Simulation summary

RbF, (001)-oriented film, ~11 Å thick, outermost Rb replaced by Ag by PBEsol+D3(BJ) → conduction band minimum below the vacuum level 4.46 eV
orthorhombic Pb$_3$Se$_2$Te (001) [Immm], slab thickness = 13.2 Å by r2SCAN → surface formation energy 0.34 J/m²
orthorhombic TaTi$_3$Si$_4$ [Pmmm], As substitutional on Si (As$_{\mathrm{Si}}$) (site 2 of 2), x_As = 6.25% by PBEsol → a-axis length 3.553 angstrom, cell parameter along the b axis 4.430 angstrom, unit cell dimension c 7.463 angstrom, mean distance between the dopant and its 12 nearest neighbours 2.838 angstrom, change in average atomic volume 1.369 %
Al5P4As [R3m] by HSEsol → calculated direct band gap 3.037 eV
KYF4 [R-3m] by PBEsol → lowest optical-branch frequency at the BZ center (negative for an imaginary mode) 88.93 cm-1
GeSiN2O [Cm], (010) surface, 7.5 Å film by PBE+D3(BJ) → valence band maximum below the vacuum level 6.35 eV
tetragonal NaZnP (100) [P4/nmm], slab thickness = 12.0 Å by HSEsol → calculated direct band gap 1.468 eV
orthorhombic YAl$_2$N$_3$ (110) [Cmc2$_1$], slab thickness = 15.0 Å by PBEsol → valence band maximum below the vacuum level 3.80 eV